Calculations on a C atom (in a molecule with no bond to the surface; bonded to H and 2 C; one of 5 alike) of intact adsorbed SiPh(OMe)3 on β-Si3N4(0001) surface with 6.0 NH2 and 6.0 NH groups per nm² (adsorbed at an areal density of 0.67/nm²) with r²SCAN ΔSCF on r²SCAN+rVV10 geometries (remark: not checked against measurements) yield an initial-state part of the C 1s shift (relative to C bonded to H and 2 C in gaseous SiPh(OMe)3, a mean over 5 such atoms) of 0.02 eV.

Calculations on a free-standing 0.72 nm thick (100) film of ditantalum silicide (space group I4/mcm) (7 atomic layers, Si-terminated on both sides, T = 300 K, transport along [010]) with RPBE on rescaled r²SCAN geometries (remark: not checked against measurements) yield a ballistic conductance per unit width G/W of 4.28 G₀/nm, a conductance per unit cross-section in the ballistic limit of 0.456 ×10¹⁵ S/m², a ballistic conductance per area normalized to the bulk value of 1.14 and a relative conductivity σ/σ_bulk (constant-τ approximation, same τ for both) of 1.05.

Calculations on an O atom (bonded to 2 Ga and 1 Zn at 1.82 to 1.98 Å) in amorphous indium gallium zinc oxide with an atomic ratio of In:Ga:Zn = 1:3:6 (melt-quench model no. 8, without defects) with r²SCAN with semicore states (remark: such values missed their lab check; a learned potential made the glass) yield a ¹⁷O quadrupolar coupling constant C_Q of 5.55 MHz.

Calculations on an O atom (in C3H11AlNO3; bonded to O and Al; accepting an H bond from O) of the adsorbed product of the step O-AlH2(NMe3)* + O3 → O-AlH(NMe3)(OOOH)* (earlier: AlH3(NMe3) binds at O-H and loses H as H2) on α-cristobalite SiO2(101) surface with 4.9 single silanol groups per nm² (adsorbed at an areal density of 0.61/nm²) with r²SCAN ΔSCF on r²SCAN+rVV10 geometries (remark: its lab check passed, but had no case like this; the product may have lower forms) yield an initial-state contribution to the substrate-referenced oxygen 1s binding-energy shift of 1.32 eV.

With HSE06, we obtain for interstitial O near the interface of HfO2/SiO2 on Si(110) (0.7 Å into the amorphous SiO2 from interface 1, the upper (110) face of Si against SiO2, bonded to 2 Si at charge 0, bonded to 2 Si at charge -2) (remark: one site in one model; its rebonding leaves an atom further out short of a bond; its depth differs with its charge) a net spin moment of the cell at charge -1 of 1 Bohr magnetons, a nearest-neighbour distance of the O atom (O–Si), q = -1 of 1.651 Å, an IAO charge of the O atom, charge state -1 of -0.95 e and a largest atomic Hirshfeld spin population, on Si, charge state -1 of 0.29 Bohr magnetons.

With ωB97X-D3(BJ), we obtain for the gas-phase formation of Ta(CH3O)4F and HF from Ta(CH3O)3F2 and CH3OH by protonolysis an activation entropy at 298 K and 1 bar relative to the separated reactants on the singlet surface of -172.9 J/(mol K) and a zero-point energy correction to the activation enthalpy from separated reactants (singlet pathway) of 2.6 kJ/mol.

With r²SCAN, we obtain for an ordered alloy with La on 1 of 16 W sites in tungsten (space group Im-3m) (neutral W15La supercell, space group Pm-3m, uniaxial tension along [100], transverse stresses relaxed) a transverse strain ε_⊥ orthogonal to [010] and the load under an applied tensile strain of 1% of -0.3 %, a transverse strain ε_⊥ orthogonal to [010] and the load under an applied tensile strain of 2.5% of -0.6 %, a transverse strain ε_⊥ orthogonal to [010] and the load under an applied tensile strain of 5% of -1.3 %, a transverse strain ε_⊥ orthogonal to [010] and the load under an applied tensile strain of 7.5% of -1.9 %, a transverse strain ε_⊥ orthogonal to [010] and the load under an applied tensile strain of 10% of -2.6 % and a transverse strain ε_⊥ orthogonal to [010] and the load under an applied tensile strain of 12.5% of -3.4 %.

With HSE06 ΔSCF on r²SCAN+rVV10 geometries, we obtain for a Cl atom (bonded to Mo) of intact adsorbed MoO2Cl2 on aminated (001) surface of monoclinic HfO2 with 3.8 bridging NH2 and 3.8 bridging OH groups per nm² (adsorbed at an areal density of 0.95/nm²) (remark: not checked against measurements; the surface is metastable, as it has a lower form) a Cl 2p3/2 binding energy shift relative to Cl bonded to Mo in gas-phase MoO2Cl2 of -3.13 eV.

With r²SCAN+rVV10, we obtain for a single V adatom on Cu(110) (remark: the adatom is metastable, as it's lower once it enters or rearranges the surface) a ΔE for adatom–surface atom exchange of -0.219 eV.

Calculations on vanadium (V, which isn't a vacancy) on Zr's site in ZrSiO4 (space group I41/amd) with DD-RSH-CAM yield a V–O nearest-neighbour bond length for charge +1 of 1.96 Å, a vanadium displacement from the lattice site in the +1 charge state of 0.00 Å, a V–O nearest-neighbour bond length for charge 0 of 2.07 Å, a vanadium displacement from the lattice site in the 0 charge state of 0.00 Å, a V–O nearest-neighbour bond length for charge -1 of 2.02 Å and a vanadium displacement from the lattice site in the -1 charge state of 0.20 Å.

With HSE06 on r²SCAN geometries, we obtain for an O atom (bonded to 1 Ga and 2 Zn; 1.65 Å from the defect) at interstitial H (charge -1; as a hydroxyl; nearest metals Zn at 2.3 Å, Zn at 2.4 Å, Zn at 2.5 Å, Ga at 2.5 Å and Zn at 2.7 Å) in amorphous Ga-Zn oxide (Ga:Zn = 1:5) (remark: such values missed their lab check; a learned potential made the glass; metals trap two of the electrons, and in HSE06 such forms are almost never as stable as charge +1; includes a lasting rearrangement of the glass) a ¹⁷O quadrupolar coupling constant C_Q of 4.21 MHz.

Calculations on the (Ge_Ga–Fe_Ga) defect complex in gallium(III) nitride (charge +1, spin 5/2, about Cs symmetry, nucleus: N with 3 Ga at 1.94 to 1.95 Å and 1 Fe at 1.95 Å, 1.95 Å from the atom with the most spin, mean of 2 alike) with HSE06 yield a p-orbital spin population in the atom's PAW sphere of 0.107 electrons.

Calculations on interstitial C at the threading mixed (a+c) dislocation in aluminum nitride (space group P6_3mc) (1/3⟨11-23⟩(1-100) slip system, dislocation line along [0001], lowest-energy core configuration found, 1 defect per 10.0 Å of dislocation length) with r²SCAN yield a nearest-neighbor distance of C at the dislocation core, charge state 0 of 1.56 Å, a net atomic charge of C at the dislocation core from Löwdin population analysis, charge state 0 of -0.41 e, a lowest-energy site to core center distance (q = 0) of 3.0 Å and a Voronoi excess volume, before segregation, of its most favourable core site at charge 0 of -0.8 %.

With rev-vdW-DF2, we obtain for the band of the C-C stretch of CH bonded to two C and Pt (mixed with the bend of CH bonded to two C and Pt; the 3rd highest in wavenumber of 4 such; one mode per cell) at the reacting site after the step Pt(MeCp)Me3 → C9H15Pt* + H* (Pt(MeCp)Me3 dissociates at a C-H bond of the ring's methyl) on (2×2)-O/Ru(0001), 0.25 ML in hcp hollow sites (in-plane cell area of 1.0 nm²) (remark: such values missed their lab check in r2SCAN+rVV10; the product may have lower forms) a ν̃_harm of 1277 cm⁻¹.

Calculations on a freestanding (210)-oriented brookite (Pbca) TiO2 film 4 cation layers thick (hkl in the 9.2 × 5.4 × 5.1 Å cell setting, 4 H2O/73 Å² adsorbed on each face) with r²SCAN+rVV10 (remark: not checked against measurements; sensitive to the arrangement of H) yield a Δd_1,2/d_bulk (cation layers counted from the higher-vacuum-level face) of 0.2 %, a Δd_2,3/d_bulk (cation layers counted from the higher-vacuum-level face) of -0.2 % and a Δd_3,4/d_bulk (cation layers counted from the higher-vacuum-level face) of 0.1 %.

With r²SCAN, we obtain for Br-doped ZnSe (F-43m, 3.4×10²⁰ cm⁻³, 1.56% of Se sites substituted) (neutral dopants in a periodic supercell, undoped r2SCAN lattice parameters, without SOC) (remark: not checked against measurements) a Fermi level relative to the conduction band minimum in the rigid-band model of the undoped host with the same number of electrons of 0.876 eV and a N(E_F) of the undoped host with rigid bands filled to the same electron concentration of 8.8e+20 per eV per cm³.

Calculations on W_Si in silicon (charge -1, spin 1/2, about D2d symmetry, nucleus: Si with 4 Si at 2.35 to 2.36 Å, 3.88 Å from the atom with the most spin, mean of 8 alike) with HSE06 (remark: the isotropic part lacks core polarization) yield a ²⁹Si Fermi contact term of -0.88 MHz and a ²⁹Si dipolar hyperfine coupling T (A∥ = a_iso + 2T) of -0.81 MHz.

Calculations on C_i in InAl3P4 (space group P-43m) (ordered alloy, elemental reference states for all atomic chemical potentials) with HSE06 (remark: a lower state may be missing; not checked against measurements) yield a defect formation energy with E_F halfway between the VBM and CBM of 4.24 eV, a most stable charge state with the Fermi level at midgap of 1 e, an E_f(q = +2, E_F = E_VBM) of 2.87 eV, an E_f(q = +1, E_F = E_VBM) of 3.04 eV, an E_f(q = 0, E_F = E_VBM) of 4.39 eV and an E_f(q = -1, E_F = E_VBM) of 6.13 eV.

With PBEsol, we obtain for the band of the bend of OH bonded to Ga and In (mixed with the antisymmetric deformation of SiH3 bonded to O; the higher in wavenumber of 2 such; 2 modes per cell) at the reacting site before the step O-H* + O-SiH3* → (O)2SiH2* + H2 (earlier: SiH3(NiPr2) binds at O-H and loses NiPr2 as HNiPr2) on amorphous InGaZnO4 with 6.9 OH per nm² (1.2 nm² cell) (remark: not checked against measurements; one small patch, and a learned potential made the glass; rough, from few k-points) an infrared intensity per cell, sum of the two in-plane polarizations of 540 km/mol.

Calculations on the 10 O atoms (those within 4 Å of the defect) at an O vacancy (charge 0; the missing O was bonded to 3 In and 1 Zn; nearest metals In at 1.2 Å, In at 2.2 Å, In at 2.4 Å, Zn at 2.6 Å and In at 3.6 Å) in a-InZnO (In:Zn = 2:1) with r²SCAN (remark: not checked against measurements; a learned potential made the glass; it may ionize in a larger cell) yield an average defect-induced change in the initial-state O 1s binding energy of the same atoms of 0.17 eV.

Calculations on an O atom (bonded to 3 Ga and 1 Zn at 1.92 to 2.18 Å) in amorphous Ga-Zn oxide (Ga:Zn = 1:1) (defect-free, quenched sample 3) with r²SCAN with semicore states (remark: such values missed their lab check; a learned potential made the glass) yield a ¹⁷O quadrupolar coupling constant C_Q of 2.68 MHz.

With rev-vdW-DF2, we obtain for the surface reaction Si2H6(ads) → 2 SiH3(ads) on Si-terminated NiSi2(111) with 7.8 CO per nm² coadsorbed (in-plane cell area 1.15 nm²) (remark: this method missed its lab check on clean surfaces' barriers; the layer has a lower arrangement that the search missed; counts from the reactant's rearranged layer; the top may be too high, as its layer is in a higher form than the reactant's; the layer is metastable) a transition-state energy referenced to the vapour-phase reactant of 0.86 eV and a transition-state energy relative to that on the clean surface, both referenced to the gas phase of 0.39 eV.

Calculations on the gas-phase dissociation W(CO)5(SMe2)⁻ (in loosely held pieces) → W(CO)4(SMe2)⁻ + CO with ωB97M-V//ωB97X-D3(BJ) (remark: not checked against measurements) yield a ΔE_diss(0 K) of 1.10 eV.

With optB86b-vdW on r²SCAN geometries, we obtain for vacancy-mediated Ag diffusion in vanadium mononitride (space group P-6m2) (N-site species + V_N pair, chemical-potential range cut off by elemental precipitation or spontaneous vacancies, stability against other compounds not imposed) (remark: the same calculation in r2SCAN missed its lab check; an upper bound; diffusion in real samples may be far faster) an activation energy of diffusion with equilibrium vacancies, V-rich of 3.45 eV and an activation energy of diffusion with equilibrium vacancies, N-rich of 6.19 eV.

With ωB97M-V/SMD//B3LYP-D4, we obtain for the first intermediate in the aqueous cleavage of the Si-N bond of Si(NH2)F2-N(SiH3)2 (a cluster model of silicon nitride) by HF with H3PO4 (3 further explicit waters, etchant at 1 mol/L, its parts already together, associative path; at this point: adduct) a WBI of the Si–N bond to the leaving group of 0.78, an IAO partial charge of the central Si of 1.96 e and a net atomic charge of the leaving N from IAO population analysis of -1.32 e.

With HISS, we obtain for Au_Ga in CuAu-I ordered InGaAs2 (net spin moment: 0 μB for charge 0, 1 μB for charge -1) (remark: the spin is unsure; such barriers missed their lab check, and real ones can be far lower) a classical barrier for electron capture at charge state 0 (configuration-coordinate diagram) of 0.57 eV, an E_b (Marcus), electron capture, q = 0 of 0.65 eV and a Marcus hole-capture barrier, q = -1 of 0.17 eV.

With HSE06, we obtain for S_O in HZO (space group Pc) (O site, CN = 1 Hf + 2 Zr, ⟨d⟩ = 2.11 Å, M = 0 μB (q = 0) and 1 μB (q = -1), metastable geometry for q = 0) (remark: such energies were too low in their lab check) a vertical electron photoionization energy of the defect in charge state -1 of 1.21 eV.

Calculations on the wet-etch step in which HF2⁻(aq) breaks the Si-Si bond of Si(OH)3-Si(GeH3)3 (cluster model of SiGe) (plus 3 explicit H2O, etchant conc. 1 M, proceeding associatively) with ωB97M-V/C-PCM//B3LYP-D4 (remark: this method missed its lab check) yield a ΔG_RC relative to isolated reactants (T = 25 °C) of 14.4 kJ/mol, a ΔG‡(TS1) vs. separated reactants (Si–F formation, 25 °C) of 51.7 kJ/mol, a G_rel of the 1st intermediate (adduct, T = 25 °C, referenced to separated reactants) of 25.1 kJ/mol, a G(INT2) − G(separated reactants) at 25 °C (bond broken, new group on the center) of 3.8 kJ/mol, a free energy of the third transition state (2 hydrogen transfers) relative to the isolated reactants at 25 °C of 25.5 kJ/mol and a relative Gibbs energy of the post-reaction complex (25 °C, separated reactants as zero) of -79.1 kJ/mol.

With r²SCAN, we obtain for Janus monolayer Pb2SSe of SnS type with Pb–S in the top sublayer and Pb–Se in the bottom sublayer (without the polar distortion, lattice held at that of the polar form) (remark: not checked against measurements) a relative energy (polar phase set to zero) of 8.16 meV per 4-atom cell.

With HSE06, we obtain for Ni on Zr's site in monoclinic ZrO2 (space group P21/c) (charge +1, spin 1/2, about C1 symmetry, nucleus: O with 1 Ni at 1.85 Å and 2 Zr at 2.10 to 2.17 Å, 2.56 Å from the atom with the most spin) (remark: a lower, rearranged state exists) an isotropic part of the ¹⁷O hyperfine tensor of -8.31 MHz, a ¹⁷O anisotropic hfi parameter (A∥ − a)/2 of -7.30 MHz, an electric quadrupole interaction constant eQV_zz/h of O-17 of -8.00 MHz, a η of 0.12, a Voronoi atomic spin population ρ of 0.037 electrons and a PAW-sphere s spin population of the atom of 0.001 electrons.

With HISS, we obtain for Cu_In defect near the interface between amorphous HfO2 and the amorphous In2O3 beneath it (within non-crystalline In2O3, 3.2 Å from interface no. 1) (remark: one site in one model; shallow levels aren't counted; includes a wider rearrangement of the stack) an energetically favored charge state with the Fermi level at the top of the valence band of amorphous In2O3 of 4 e and a stable defect charge for the Fermi level at the bottom of the conduction band of amorphous In2O3 of -1 e.

Calculations on the gas-phase oxidative addition RhCl(CO) + PH3 → RhH(PH2)Cl(CO) with transition-state theory with Eckart tunneling on ωB97M-V//ωB97X-D3(BJ) (remark: this method missed its lab check on rates; in ωB97M-V at 300 °C it's limited by collisions, so only an upper bound; needs a change of spin, so may be far slower; another path, which needs no crossing of spins, may set the rate; overstated, as the saddle lies below the reactants; may be far slower at low pressure) yield a log10 of the high-pressure-limit rate constant (cm³ molecule⁻¹ s⁻¹) for the singlet pathway at 100 °C of -9.4, a log10 of the high-pressure-limit rate constant (cm³ molecule⁻¹ s⁻¹) for the singlet pathway at 200 °C of -9.3, a log10 of the high-pressure-limit rate constant (cm³ molecule⁻¹ s⁻¹) for the singlet pathway at 300 °C of -9.3 and a log10 of the high-pressure-limit rate constant (cm³ molecule⁻¹ s⁻¹) for the singlet pathway at 400 °C of -9.3.